Crystal & Symmetry & System & Functional & Remark & Result \\
\hline
hexagonal ordered GaTe$_{0.5}$Se$_{0.5}$ & No. 187 & Cd at the Ga position (next to 1 Ga and 3 Te), 1/16 substitution & PBEsol+D3(BJ) & doubtful & net spin moment of the cell 0.000 μB; largest spin moment on one atom 0.000 μB \\
tetragonal ordered W$_{0.5}$Mo$_{0.5}$B & No. 119 & - & MACE-MPA-0 (machine-learned potential) & - & bulk modulus 417 GPa \\
monoclinic Ge$_{2}$BiSbTe$_{5}$ & No. 8 & - & DFT (PBE) & - & shortest distance between two atoms 2.752 Å \\
cubic Sr$_{2}$HfSiO$_{6}$ & No. 225 & (110) face, thickness t = 10.9 Å & HSE06@PBE & - & ionization potential 6.33 eV \\
monoclinic NbW$_{3}$S$_{8}$ & No. 8 & two-dimensional (2D) nanosheet, 2-layer & rev-vdW-DF2 & - & density of states within about 0.2 eV of the Fermi level 0.331 states/eV per atom \\
ordered W$_{0.5}$Mo$_{0.5}$Se$_{1.5}$Te$_{0.25}$S$_{0.25}$ & - & two-dimensional (2D) nanosheet & HSE03 & doubtful: it includes the strain energy of another functional's geometry & energy of mixing from WMoSe3Te and WMoSe3S as such sheets -2.810 meV/atom \\
monoclinic Pb$_{3}$Si$_{3}$N$_{8}$ & No. 5 & - & DFT (PBE) & doubtful & density of states within about 0.4 eV of the Fermi level 0.045 states/eV per atom \\
orthorhombic TiW$_{2}$ & No. 65 & neutral antisite W on the Ti sublattice, 36-atom supercell & r2SCAN meta-GGA & - & density of states within about 0.4 eV of the Fermi level 0.840 states/eV per atom \\